Hf + H⁻ dissociation channel of gas-phase HfH⁻
functional: ωB97M-V//ωB97X-D3(BJ)
remark: not checked against measurements; an atom's spin-orbit lowering may be too small
dissociation energy at 0 K: 2.21 eV

diamond cubic Si (Fd-3m), Al on Si's site next to Au on Si's site, charge -1, spin 1/2, about Cs symmetry, nucleus: Si with 3 Si at 2.34 to 2.37 Å and 1 Al at 2.43 Å, 4.49 Å from the atom with the most spin, mean of 2 alike
functional: DD-PBE0 on HSE06 geometries
net spin on the atom (in its Voronoi cell): 0.026 electrons

dissociation of adsorbed C2 into 2 C adatoms on Al/Co-terminated CoAl(110)
functional: harmonic transition-state theory on r2SCAN+rVV10//rev-vdW-DF2
remark: the same calculation in rev-vdW-DF2 missed its lab check on barriers; the saddle has no imaginary mode on a rigid slab; the surface itself rearranges; the slab's lower magnetic state isn't used
log10 of the backward rate constant in s⁻¹ (300 °C, per site at unit coverages): 0.0

In-Ga-Zn oxide (amorphous, 3:1:2 metal atomic ratio), In atom (bonded to 6 O; to 5 O without the defect; 2.82 Å from the defect) at interstitial H (charge -1; as a hydroxyl; nearest metals Zn at 2.4 Å, Zn at 2.4 Å, Zn at 2.5 Å, In at 2.8 Å and In at 2.9 Å)
functional: HSE06 on r2SCAN geometries
remark: such values missed their lab check, which had only other elements; a learned potential made the glass; metals trap two of the electrons, and in HSE06 such forms are almost never as stable as charge +1
quadrupole coupling C_Q of ¹¹⁵In: 227 MHz

wurtzite Al0.75Sc0.25N with Ca on 8.33% of the cation sites and Zr on 8.33% of the cation sites, stress-free, one quasi-random Al28Sc12Zr4Ca4N48 cell
functional: DFT-HSE06
remark: the same calculation in r2SCAN+rVV10 missed its lab check
electromechanical coupling kt²: 22.6 %

V_O defect in amorphous Ga-Zn oxide, Ga/Zn = 2/1, mean over sites
functional: DFT-r2SCAN
remark: a learned potential made the glass; not checked against measurements; the RPA puts such levels lower in energy
transition level below conduction band (+2/0): 0.22 eV
transition level below conduction band (+2/0, after any downhill hop at each charge): 0.09 eV
transition level below conduction band (+2/0, with both charges kept at one site): 0.28 eV

hydroxylated monoclinic ZrO$_{2}$ ($\bar{1}$11) surface with a bridging OH density of 4.5 nm⁻², reaction O-H* + HfCpCl3 → O-Hf(C5H5)Cl2* + HCl (HfCpCl3 = trichloro(cyclopentadienyl)hafnium), 1.33 nm² cell, gas at 10 Pa
functional: transition-state theory on optB88-vdW//r2SCAN+rVV10
remark: r2SCAN+rVV10 missed its lab check on sticking probabilities; a higher saddle may lie on the way; an unconfirmed saddle; an upper limit; includes a rearrangement of the surface; with estimated vibrations
log10 of the net rate per site in s⁻¹, ignoring competing reactions (150 °C): -4.2
log10 of the net rate per site in s⁻¹, ignoring competing reactions (250 °C): -1.0
log10 of the net rate per site in s⁻¹, ignoring competing reactions (350 °C): 1.1
log10 of the net rate per site in s⁻¹, ignoring competing reactions (450 °C): 2.6

In-Ga-Zn oxide (amorphous, 3:1:1 metal atomic ratio), O atom (bonded to 3 In and 1 Zn; 3.36 Å from the defect) at an O vacancy holding two H (charge +2; as one H on metal and a hydroxyl; the missing O was bonded to 2 In and 2 Zn; nearest metals In at 2.0 Å, Zn at 2.2 Å, In at 2.4 Å, Zn at 2.7 Å and Zn at 3.1 Å)
functional: DFT-r2SCAN
remark: such values missed their lab check; a learned potential made the glass; the sign means little, as η is near 1
quadrupole coupling C_Q of ¹⁷O: -2.15 MHz
field-gradient asymmetry η: 0.91

a-SiCN:H with 39 at.% H (modeled as Si$_{36}$N$_{22}$C$_{28}$H$_{54}$), reaction Si-N + HCl → Si-Cl + H-N of one molecule with one Si-N bond, mean over 3 typical bonds
functional: rev-vdW-DF2 on r2SCAN+rVV10 geometries
remark: barely checked against measurements; the glass is a bond-switching model; probably about 0.2 eV too low, to judge by coupled cluster on molecules; many such bonds gave no path; at some sites a higher saddle may lie on the way; at some sites the molecule is no longer intact at the start
activation barrier (from the molecule's lowest state beside the bond): 0.98 eV

SiO$_{2}$/Si(001), O atom (bonded to 2 Si at 1.61 to 1.62 Å with an angle of 145°; 5.3 Å into the amorphous SiO2 from the interface) in a stack
functional: r2SCAN ΔSCF on HSE06 geometries
remark: atoms' shifts narrowly missed their lab check; one small model of the interface
core-level O 1s binding-energy shift (relative to the mean line inside the amorphous SiO2): 0.05 eV

the gas-phase dissociative ionization e⁻ + BMe2Br → BMeBr + CH3⁺ + 2 e⁻
functional: r2SCAN-D4//ωB97X-D3(BJ)
remark: not checked against measurements
thermochemical threshold energy at 0 K: 14.28 eV

gas-phase dissociation Rh(Me-amd)(cod) → Rh(Me-amd) + cod, Me-amd: N,N'-dimethylacetamidinato, cod: 1,5-cyclooctadiene
functional: r2SCAN-D4//ωB97X-D3(BJ)
remark: not checked against measurements; a ground state's spin is unsure
bond dissociation energy at 0 K: 4.15 eV

activated complex in the gas-phase reaction between Al(CH$_{3}$)$_{3}$ and SiF(OSiH$_{3}$)$_{3}$ yielding Al(CH$_{3}$)$_{2}$F and Si(CH$_{3}$)(OSiH$_{3}$)$_{3}$, singlet path; second reactant: a molecular model of a fluoride; surface modeled: silica
functional: ωB97X-D3(BJ)
magnitude of the imaginary frequency: 89 cm-1
Al-Si distance (additional bond between the two reactants): 2.78 Å
Al-Si Mayer bond order (additional bond between the two reactants): 0.13
total Hirshfeld charge on the first reactant's atoms: 0.08 e

amorphous SiC:H with a hydrogen content of 42 at.% (simulation cell Si$_{40}$C$_{44}$H$_{60}$), reaction Si-C + HF → Si-F + H-C of one molecule with one Si-C bond, at one 1.9 Å bond picked for a low transition state, with the attacked Si bonded to 4 C, and the leaving C to 4 Si at angles of 86°, 121° and 122° to the bond, before the molecule comes
functional: r2SCAN+rVV10
remark: the glass is a bond-switching model
Bader charge of the attacked Si: 2.72 e
Bader charge of the leaving C: -2.68 e

intergranular diffusion of Al_i along the (112)[1$\bar{1}$0] symmetric tilt CSL boundary (Σ = 3) in the CsCl-type phase of RuAl
functional: DFT-PBEsol
remark: not checked against measurements; the defect's lowest form includes an antisite, and might come apart; a path might leave an antisite behind
migration barrier in the easiest direction minus the bulk's: 0.10 eV
migration barrier in the easiest direction minus the bulk's, plus the segregation energy: -1.21 eV

(100)-oriented freestanding β-Ga$_{2}$O$_{3}$ (C2/m) film 6 cation layers thick, indexed on a 12.2 × 3.0 × 5.8 Å cell, 2×1 cell, with 2 H2O taken up on each face per 35 Å² cell
functional: r2SCAN+rVV10
remark: not checked against measurements; sensitive to the arrangement of H
change from the bulk in the spacing between cation layers 1 and 2 (counted from the face with the higher vacuum level): 0.1 %
change from the bulk in the spacing between cation layers 2 and 3 (counted from the face with the higher vacuum level): 0.0 %
change from the bulk in the spacing between cation layers 3 and 4 (counted from the face with the higher vacuum level): -0.1 %
change from the bulk in the spacing between cation layers 4 and 5 (counted from the face with the higher vacuum level): -0.6 %
change from the bulk in the spacing between cation layers 5 and 6 (counted from the face with the higher vacuum level): -0.1 %